r2SCAN meta-GGA run on Pd7InSb2 (space group I4/mmm) finished: C11 = 168 GPa, C12 = 127 GPa, C13 = 125 GPa, C33 = 183 GPa, C44 = 63.0 GPa, C66 = 62.5 GPa
r2SCAN meta-GGA run on rhombohedral Sr₂PdPtO₆ (strontium palladium platinum oxide) (space group R-3, rhombohedral) finished: C11 = 262 GPa, C12 = 153 GPa, C13 = 112 GPa, C33 = 213 GPa, C44 = 58.8 GPa, C14 = 0.7 GPa
r2SCAN+rVV10 run on monoclinic C₁₀H₂₈ClN₅O₁₁S (space group C2, monoclinic) finished: C44 = 9.7 GPa, C55 = 9.5 GPa, C66 = 5.0 GPa, C15 = 0.8 GPa, C25 = -0.5 GPa, C35 = -1.6 GPa
r2SCAN meta-GGA run on monoclinic PdAu₄Sn intermetallic (space group C2/m, monoclinic) finished: C46 = 2.6 GPa
r2SCAN+rVV10 run on monoclinic C₈H₁₃ClN₄O₃ (space group C2, monoclinic) finished: C11 = 86.2 GPa, C12 = 13.3 GPa, C13 = 33.4 GPa, C22 = 24.0 GPa, C23 = 10.6 GPa, C33 = 48.6 GPa
r2SCAN+rVV10 run on Ni2FeTe3 (space group P21/m) finished: C11 = 44.8 GPa, C12 = 27.3 GPa, C13 = 26.8 GPa, C22 = 84.5 GPa, C23 = 25.1 GPa, C33 = 84.3 GPa
r2SCAN+rVV10 run on orthorhombic lead sulphide (PbS) (space group Cmcm, orthorhombic) (remark: elastically unstable) finished: C11 = 95.0 GPa, C12 = 7.0 GPa, C13 = 52.1 GPa, C22 = 57.3 GPa, C23 = 17.8 GPa, C33 = 92.4 GPa
r2SCAN+rVV10 run on rhombohedral magnesium thioaluminate (MgAl₂S₄) (space group R-3m, rhombohedral) finished: C11 = 118 GPa, C12 = 42.8 GPa, C13 = 14.6 GPa, C33 = 50.4 GPa, C44 = 13.2 GPa, C14 = -2.0 GPa